Computed values

According to HSE06 on r2SCAN geometries, an O atom (bonded to 2 Ga and 1 Zn; 3.74 Å from the defect) at interstitial H (charge +1; as a hydroxyl; nearest metals Ga at 2.3 Å, Ga at 2.7 Å, Zn at 2.7 Å, In at 2.8 Å and Zn at 3.0 Å) in amorphous InGaZnO4 (cooled at 270 K/ps) (remark: such values missed their lab check; a learned potential made the glass) has a quadrupole coupling C_Q of ¹⁷O of 4.32 MHz.